First-principles data

[LDA] NaCl-type SrTe, -0.8% biaxial strain in the (001) plane: lowest optical phonon at the zone centre (negative if imaginary) = 122.2 cm⁻¹
[PET-OMat-S (machine-learned potential)] Pd5CoSi2Ge (No. 38), -3% uniaxial strain along [100]: volume = 14.2 Å³/atom
[GGA-PBE] Cu2Au2TeSe (Amm2): energy of formation = 0.03 eV/atom
[GGA-PBE] HfZrGeSiS8 (No. 82) (remark: doubtful: the gap is so narrow that the bands may be inverted): mean electron mass = 0.32 m_e